First-principles data

HISS gives an O vacancy near the interface of a nitrogen-treated SiO2 layer on Si(110) (3.4 Å into the amorphous SiO2 from interface 1, at a site bonded to 2 Si, Fermi level at the VBM of Si, against O2 molecules) (remark: one site in one model; not checked against measurements) a formation energy, charge state +2 of 7.08 eV, a formation energy, charge state +1 of 7.30 eV and a formation energy, charge state 0 of 6.03 eV.

binary-encounter-Bethe (BEB) theory on Hartree-Fock orbitals with an ωB97M-V threshold gives gaseous CrO2(NMe2)2 (name: bis(dimethylamido)dioxochromium) (remark: not checked against measurements; its ionization threshold is unsure) a total electron ionization cross section at 50 eV of 18.0 Å², a total electron ionization cross section at 70 eV of 19.8 Å², a total electron ionization cross section at 100 eV of 19.9 Å², a total electron ionization cross section at 200 eV of 16.6 Å², a total electron ionization cross section at 500 eV of 10.1 Å² and a total electron ionization cross section at 1000 eV of 6.24 Å².

DFT-LDA predicts that perovskite-phase SrZrO3 with Sc occupying 1 of the Zr sites and F occupying 1 of the O sites in 8 formula units (lowest arrangement found, stress-free, space group P1, pseudocubic axes a ≤ b ≤ c) (remark: the same calculation in r2SCAN+rVV10 missed its lab check) has a soft-mode frequency along the a axis of 119 1/cm, a soft-mode frequency along the b axis of 221 1/cm, a frequency of the soft mode polarized along c of 215 1/cm, a ratio of the soft-mode dielectric strength to the ionic permittivity along a of 0.14, a fraction of the b-axis ionic permittivity due to the soft mode of 0.16 and a Δε_soft/ε_ion along c of 0.12.

LC-ωPBE-D3(BJ)/SMD//B3LYP-D4 gives the aqueous oxidation of the Ge-Si bond of Ge(SiH3)2(OH)-SiH3 (a cluster model of SiGe) by H2O2 with NH3 (3 further explicit waters, etchant at 1 mol/L, its parts already together, an alternative to the lowest path found, multistep oxidation) (remark: this method missed its lab check; the vibrations don't confirm a saddle; ωB97M-V's barriers for Ge and SiGe are far above those from measured etch rates) an overall free-energy barrier ΔG‡ (25 °C, largest climb from the reactants or any earlier minimum) of 91.5 kJ mol⁻¹.

r2SCAN+rVV10//rev-vdW-DF2 gives Ir(MeCp)(cod) adsorbed on Ir(111) precovered with 5.6 CO per nm² (1.61 nm² cell, cod: 1,5-cyclooctadiene) (remark: the same calculation in rev-vdW-DF2 missed its lab check on clean surfaces) an adsorbate binding energy (negative = attractive) of -1.44 eV and a ΔE_ads relative to the clean surface (positive = weaker adsorption) of 0.21 eV.

r2SCAN on r2SCAN+rVV10 geometries predicts that a C atom (bonded to 2 H, O and C) of intact adsorbed EtOH on bare (010) β-Ga2O3 (coverage 0.73 per nm²) (remark: the surface is metastable, as it has a lower form) has a C Bader charge (ground state) of 0.52 e, a q_Bader(C) with the core hole (hole charge included) of -0.58 e and a core-hole-induced increase in the adsorbate's Bader electron count (overestimates CT) of 0.15.

HSE06 ΔSCF on r2SCAN geometries gives an In atom (with a share of the trapped electrons; neighbours O at 2.03, 2.10, 2.26 and 2.52 Å; nearest metal In at 2.85 Å; 1.89 Å from the defect) at an O vacancy (charge 0; the missing O was bonded to 4 In; nearest metals In at 1.8 Å, In at 1.9 Å, In at 2.3 Å, In at 2.8 Å and Zn at 3.8 Å) in amorphous 3:1:1 indium-gallium-zinc oxide (remark: not checked against measurements; a learned potential made the glass; the structure isn't a minimum in HSE06; includes a lasting rearrangement of the glass) a XPS chemical shift ΔE_b of the In 3d level relative to its mean in the defect-free film of -0.21 eV.

DFT (PBEsol) gives Cu substituting for Al at the Σ5 (210)[001] symmetric tilt grain boundary in RuAl with the CsCl structure (one solute atom per 1.19 nm²) (remark: not checked against measurements) a Rice-Wang change in work of separation per solute atom, solute left in its as-cleaved position (negative if embrittling) of 0.40 eV.